First-principles data

According to PBEsol on rescaled r2SCAN geometries, Br trapped at a vacancy of Rh in RhAl (space group Pm-3m) (remark: not checked against measurements; the small cell strains the interstitial, raising its energy) has a common logarithm of the vacancy content per matrix atom that puts half of the Br in Br–vacancy complexes at 100 °C of -72.1, a common logarithm of the vacancy content per matrix atom that puts half of the Br in Br–vacancy complexes at 400 °C of -40.1 and a common logarithm of the vacancy content per matrix atom that puts half of the Br in Br–vacancy complexes at 800 °C of -25.2. According to RPBE//rev-vdW-DF2, the reaction MoOCl3* → MoOCl2* + Cl* on Mo(110) precovered with 10.7 CO per nm² (1.12 nm² cell) (remark: an adsorbed state may be short-lived; it may split as it lands; the saddle has no imaginary mode on a rigid slab; the reactant is unbound in this method, so this means little; the top lies below the separated reactants or products) has a transition-state energy relative to the adsorbed reactant of -0.02 eV. At the RPBE ΔSCF on r2SCAN+rVV10 geometries level, an O atom (in H2O; bonded to 2 H, and to Al of the surface) of reacted H2O2 (split into H2O (on Al) and O (on Al)) on uncovered (111) face of aluminum (coverage 0.91 per nm²) (remark: its lab check passed, but had no case like this; other products may be lower) shows an O 1s binding energy (referenced to the Fermi level, calibrated to one measured line) of 534.52 eV. At the DFT-HSE06 level, the Al-Ta pair (Al_Hf–Ta_Hf) in monoclinic HfO₂ (space group P2₁/c) (charge +1, spin 1/2, about C1 symmetry, nucleus: O with 3 Hf at 2.03 to 2.16 Å, 2.76 Å from the atom with the most spin) (remark: a lower, rearranged state exists) shows a ¹⁷O isotropic hyperfine coupling constant of -8.43 MHz, an A_dip(¹⁷O) (A∥ = A_iso + 2A_dip) of -7.02 MHz, an eQV_zz/h at the ¹⁷O nucleus of 1.30 MHz, a η of 0.68, a spin-up minus spin-down electron count in the atom's Voronoi cell of 0.038 electrons and a s contribution to the site's PAW-sphere spin magnetisation of 0.001 electrons. At the G0W0@ωB97X-D3(BJ)//ωB97X-D3(BJ) level, gaseous Fe(C2H4)(CO)3 (name: tricarbonyl(ethylene)iron) (remark: not checked against measurements; a ground state's spin is unsure) shows a binding energy of occupied level 7, counted from the highest, with levels of like energy grouped of 8.9 eV, a binding energy of occupied level 8, counted from the highest, with levels of like energy grouped of 11.2 eV, a binding energy of occupied level 9, counted from the highest, with levels of like energy grouped of 11.4 eV, a binding energy of occupied level 10, counted from the highest, with levels of like energy grouped of 13.5 eV, a binding energy of occupied level 11, counted from the highest, with levels of like energy grouped of 14.2 eV and a binding energy of occupied level 12, counted from the highest, with levels of like energy grouped of 14.4 eV. According to vdW-DF2, the enol tautomer of acetylacetone adsorbed on bare Ru(10-10) (coverage 1.09 per nm², intact) (remark: the same calculation in r2SCAN+rVV10 missed its lab check) has an adsorption energy E_ads (negative = exothermic) of -0.82 eV. According to r2SCAN on PBEsol geometries, randomly distributed substitutional Zr on Sc sites in Al₃Sc (space group Pm-3m) (12.0 per 100 lattice sites, or 48% of the Sc sites) has an electronic density of states at the Fermi energy, N(EF) of 0.29 states/(eV atom). At the r2SCAN with a full core hole level, an O atom (neighbours Zn at 2.04 Å (which has 4 O), In at 2.06 Å (4 O), In at 2.13 Å (4 O); 1.87 Å from the defect) at an O vacancy (charge +2; the missing O was bonded to 4 In; nearest metals In at 2.1 Å, In at 2.2 Å, In at 2.4 Å, In at 2.8 Å and Zn at 3.0 Å) in amorphous In-Zn mixed oxide with a molar In-to-Zn ratio of 1:2 (remark: such values missed their lab check; a learned potential made the glass; includes a lasting rearrangement of the glass) shows a shift in the O K-edge absorption threshold with respect to the same atom without the defect of -0.59 eV and an O K-edge XAS spectral centroid relative to that of the same atom in the absence of the defect of 0.17 eV. At the r2SCAN+rVV10 level, the reaction S-S + HCl → S-Cl + H-S of one molecule with one S-S bond in glassy GeS₂ (at one 2.06 Å bond picked for a low product, with the attacked S bonded to 1 S and 1 Ge, and the leaving S to 1 S and 1 Ge at an angle of 114° to the bond, in the product) (remark: a learned potential made the glass) shows an interatomic distance between the attacked and leaving sulfur atoms of 3.16 Å, a separation between the S under attack and the incoming molecule's Cl of 2.04 Å, a Cl(molecule)–H(transferred) distance of 6.27 Å and a separation between the departing sulfur and the hydrogen being transferred of 1.35 Å. According to rev-vdW-DF2, the band of the antisymmetric Si-N stretch of NH bonded to two Si (mixed with the bend of NH bonded to two Si; Si-F stretch of F bonded to Si; 9 modes per cell) on β-Si3N4(0001) with 6.0 F and 6.0 NH per nm² (1.5 nm² cell) (remark: not checked against measurements) has a per-cell infrared absorption intensity for light polarized normal to the surface of 15 km/mol. At the DFT-PBEsol level, an ordered alloy with As substituting for 1 of 8 P atoms in InP (space group F-43m) (neutral In8P7As cell of symmetry F-43m, in shear on (111) along [11-2], other stresses relaxed) shows a Cauchy shear stress τ under 21% shear deformation of 3.37 GPa, a Cauchy shear stress τ under 24.5% shear deformation of 3.62 GPa, a Cauchy shear stress τ under 28% shear deformation of 3.77 GPa, a Cauchy shear stress τ under 31.5% shear deformation of 3.83 GPa, a Cauchy shear stress τ under 35% shear deformation of 3.74 GPa and a Cauchy shear stress τ under 38.5% shear deformation of 3.42 GPa. At the TASK on r2SCAN geometries level, Zn₂SnO₄ (P₄₁₂₂) with 6.25% of the Zn sites occupied by Ga (1.5×10²¹ cm⁻³) (periodic array of neutral dopants, site beside 6 O, at the undoped r2SCAN lattice, site symmetry 2, no spin-orbit coupling) (remark: not checked against measurements; another form is close in energy, and other methods may prefer it) shows a Fermi level relative to the conduction band minimum of the undoped host at the same electron concentration with a jellium background of 1.301 eV. According to DFT-r2SCAN, NbAl₃ (space group I4/mmm) (D022 structure, in biaxial tension in (100), equal strains in the plane, free along its normal) has an out-of-plane strain at 0.8% biaxial strain of -0.5 %, an out-of-plane strain at 2% biaxial strain of -1.1 %, an out-of-plane strain at 4% biaxial strain of -2.3 %, an out-of-plane strain at 6% biaxial strain of -3.5 % and an out-of-plane strain at 8% biaxial strain of -4.9 %. At the rev-vdW-DF2 level, cyclo[CCHCHCHCHCH] adsorbed on Si-terminated tetragonal WSi2(112) precovered with 14.5 Si per nm² (1.24 nm² cell) (remark: this method missed its lab check on clean surfaces; the surface itself rearranges; the layer rearranges into a lower form than its reference; the search may have missed a lower arrangement of the layer) shows an energy of formation from CH₄(g) and H₂(g) of 5.56 eV and a change in adsorbate binding energy from the clean surface (positive = weakened, negative = strengthened) of -0.08 eV. At the HSE06-D3(BJ)//r2SCAN+rVV10 level, the etch step COF2(g) → COF (on 1 Ga and 1 O) + F (on 2 Zn), with the surface's O-Ga and In-O formed (COF2 breaking its C-F bond) on bare amorphous InGaZnO4 (1.16 nm² cell) (remark: not checked against measurements; one patch of a glass that a learned potential made) shows a product energy minus the sum of the isolated reactant energies of -1.68 eV. According to DFT-r2SCAN, an O atom (bonded to 2 In and 2 Ga; 3.03 Å from the defect) at interstitial H (charge +1; as a hydroxyl; nearest metals Ga at 2.4 Å, Ga at 2.7 Å, Ga at 2.7 Å, Ga at 3.4 Å and In at 3.5 Å) in a-InGaZnO (In:Ga:Zn = 2:3:1) (remark: not checked against measurements; a learned potential made the glass; without the cell's charged background, about 0.2 eV higher per unit of positive charge; with the core hole its sign may differ) has an initial-state oxygen 1s core-electron binding energy minus its mean value in the film without defects of -0.05 eV and a ΔEB(O 1s, initial state) with respect to the same site in the defect-free cell of 0.09 eV. At the HSE06 ΔSCF on r2SCAN geometries level, the B-S pair (B_Al–S_N) in w-AlN (charge -1, atom: S with 3 Al at 2.17 to 2.20 Å and 1 B at 2.72 Å, part of the defect) (remark: such values missed their lab check, which had only other elements) shows a ΔEB(S 2p) relative to S_N (q = +1) of -1.93 eV. At the DFT-r2SCAN level, cleavage fracture along a (111) sheet of B_i defects in CoSi₂ (space group Fm-3m) (fluorite-type structure, 2.05 B per nm² or 1 per 4 primitive cells of the plane, neutral cell, cut between atomic planes 1.53 Å apart, with Si outermost on both sides) shows a rigid decohesion energy at an opening of 0.25 Å of 0.365 J/m², a rigid decohesion energy at an opening of 0.45 Å of 0.891 J/m², a rigid decohesion energy at an opening of 0.65 Å of 1.424 J/m², a rigid decohesion energy at an opening of 0.9 Å of 1.990 J/m², a rigid decohesion energy at an opening of 1.4 Å of 2.666 J/m² and a rigid decohesion energy at an opening of 2.2 Å of 2.991 J/m². According to rev-vdW-DF2, solid Ba(C14H23)2(thf) (C14H23 has SMILES CC(C)c1cc(C(C)C)c(C(C)C)[cH-]1) (molecular crystal, space group C2/c, 2 formula units per primitive cell, hypothetical packing copied from the Sr analogue) (remark: this method missed its lab check on differences between like compounds; probably too high, as the crystal has no thermal expansion or disorder) has a molar sublimation entropy Δ_subS_m(298 K, 1 bar) of 302 J/(mol K). According to LAK on r2SCAN geometries, an O atom (bonded to 1 In and 2 Ga; 3.29 Å from the defect) at an O vacancy (charge 0; the missing O was bonded to 1 Ga and 2 Zn; nearest metals Zn at 1.5 Å, Ga at 1.7 Å, Zn at 1.9 Å, Ga at 3.2 Å and In at 3.6 Å) in a-InGaZnO (In:Ga:Zn = 1:4:1) (remark: such values missed their lab check; a learned potential made the glass; includes a lasting rearrangement of the glass) has a C_Q (e²qQ/h) of ¹⁷O of 5.65 MHz. At the DFT-r2SCAN level, the Al-Zn pair (Al_In–Zn_In) in bixbyite In₂O₃ (space group Ia-3) (charge -1, on the In site with 6 O at 2.18 Å and the In site with 6 O at 2.13 to 2.23 Å, atom: Zn with 6 O at 2.06 to 2.35 Å, part of the defect) shows a ground-state q_Bader(Zn) of 1.35 e. According to RPBE//rev-vdW-DF2, the reaction Zn(C2H5)2F* → Zn(C2H5)2* + F* on W(110) (remark: an adsorbate has partly split; further bonds break past the saddle; the top lies below the separated reactants or products) has a transition-state energy relative to the adsorbed reactant of -0.01 eV. At the DFT-PBEsol level, the band of the antisymmetric deformation of CH3 bonded to N (mixed with the umbrella of CH3 bonded to N; 12 modes per cell) at the reacting site after the step Si-H* + Hf(NMe2)4 → Si-Hf(NMe2)3* + HNMe2 on H-terminated 4H-SiC(0001) (one H per surface Si atom) (1.0 nm² cell) (remark: not checked against measurements; the product may have lower forms; rough, from few k-points) shows a per-cell infrared absorption intensity summed over x and y in the surface plane of 50 km/mol. According to DFT-HSE06, Mg on Zr's site next to N on O's site in monoclinic ZrO2 (space group P21/c) (in its lowest form at each charge) (remark: the supercell may bias an open shell's anisotropy; not checked against measurements) has a ΔE^f (q = 0, hydrostatic, ΔV/V0 = -1.5%) of 17 meV, a ΔE^f (q = 0, hydrostatic, ΔV/V0 = +1.5%) of 4 meV, a change in defect formation energy at -2% biaxial strain in the (001) plane for charge state 0 of -29 meV, a change in defect formation energy at +2% biaxial strain in the (001) plane for charge state 0 of -40 meV, a formation energy change ΔE_form of the defect in charge state 0 (uniaxial stress ∥ [100], -1% strain) of 37 meV and a formation energy change ΔE_form of the defect in charge state 0 (uniaxial stress ∥ [100], +1% strain) of -33 meV. According to PBEsol on HSE06 geometries, Al on Zr's site next to Ta on Hf's site in HfZrO4 (space group Pc) (polar orthorhombic phase, Hf and Zr in alternate (001) planes, charge +1, spin 1/2, about C1 symmetry, nucleus: Zr with 7 O at 2.04 to 2.48 Å, 2.48 Å from the atom with the most spin) (remark: hardly checked against measurements for such a metal; a lower, rearranged state exists; the isotropic part is numerically unsure by about 3 MHz; the isotropic part lacks core polarization) has a ⁹¹Zr isotropic hyperfine coupling constant of 5.04 MHz. At the G0W0@ωB97X-D3(BJ)//ωB97X-D3(BJ) level, gaseous GaBrI (name: bromoiodogallium) (remark: not checked against measurements) shows a binding energy of occupied level 7, counted from the highest, with levels of like energy grouped of 12.0 eV, a binding energy of occupied level 8, counted from the highest, with levels of like energy grouped of 14.1 eV, a binding energy of occupied level 9, counted from the highest, with levels of like energy grouped of 14.7 eV, a binding energy of occupied level 10, counted from the highest, with levels of like energy grouped of 21.3 eV, a binding energy of occupied level 11, counted from the highest, with levels of like energy grouped of 23.8 eV and a binding energy of occupied level 12, counted from the highest, with levels of like energy grouped of 24.1 eV. According to HSE06 ΔSCF on r2SCAN+rVV10 geometries, a surface O atom (bonded to H and Si, and to Al of the adsorbate; donating an H bond to O; level with the adsorbate-free surface's top heavy atom) beside intact adsorbed Al(NMe2)3 on Si(100)-(2×1), with one OH and one H on each dimer, and every OH on the same side of the row (coverage 0.85 per nm²) (remark: its lab check passed, but had no case like this; the surface is metastable, as it has a lower form; at best metastable, as a reacted form is lower) has an O 1s binding energy (referenced to the vacuum level of the adsorbate-free surface, calibrated to one measured line) of 537.50 eV. According to r2SCAN+rVV10, OH₂_S defect in free-standing single-layer 2H-MoS₂ (remark: the same atoms are lower as another defect; not checked against measurements) has a formation energy when neutral (from O2 gas, H2 gas and α-S) of 0.40 eV. According to DFT-r2SCAN, an O atom (bonded to 1 In and 3 Ga; 2.82 Å from the defect) at interstitial H (charge -1; as a hydroxyl; nearest metals In at 2.5 Å, In at 2.5 Å, In at 2.5 Å, Ga at 2.9 Å and Ga at 3.1 Å) in amorphous In-Ga mixed oxide with a molar In-to-Ga ratio of 1:2 (remark: such values missed their lab check; a learned potential made the glass; metals trap two of the electrons, and in HSE06 such forms are almost never as stable as charge +1; includes a lasting rearrangement of the glass) has a C_Q (e²qQ/h) of ¹⁷O of -2.64 MHz and a quadrupole asymmetry parameter η of 0.56. At the DFT-r2SCAN level, a Ga atom (neighbours O at 1.83, 1.89 and 1.90 Å; H at 1.53 Å; nearest metal Ga at 2.88 Å; 1.53 Å from the defect) at interstitial H (charge -1; as H on metal; nearest metals Ga at 1.5 Å, In at 2.5 Å, Ga at 2.6 Å, Ga at 3.1 Å and In at 3.4 Å) in amorphous In-Ga mixed oxide with a molar In-to-Ga ratio of 2:1 (remark: such values missed their lab check; a learned potential made the glass; usually not the lowest form at this charge; includes a lasting rearrangement of the glass) shows a C_Q (e²qQ/h) of ⁷¹Ga of -29.1 MHz and a quadrupole asymmetry parameter η of 0.27. According to ωB97X-D3(BJ), Pt(CH₃)₂(cod) + PH₃ → PtH(CH₃)₂(PH₂)(cod) (gas phase, oxidative addition) (cod: 1,5-cyclooctadiene) has a first reactant's Hirshfeld charge on platinum of 0.36 e, a r(P-H) for the reacting bond of reactant 2 of 1.42 Å, a MBO(P–H) for the reacting bond in the second reactant of 0.98 and a Hirshfeld charge at the P center of the second reactant of 0.02 e. According to DFT-r2SCAN, an Os substitutional on Zn (Os_Zn) in wurtzite ZnO (space group P6₃mc) (in its lowest form at each charge) (remark: not checked against measurements) has a lowest principal value of the defect elastic dipole, q = +2, Fermi energy at the valence-band maximum (expansion positive) of 8.0 eV, an elastic dipole P_mid (intermediate eigenvalue, positive for outward expansion of the crystal), charge +2, EF = VBM of 12.8 eV and a most positive principal value of the elastic dipole tensor for charge state +2, Fermi level pinned at the VBM (positive for an expansive defect) of 12.8 eV.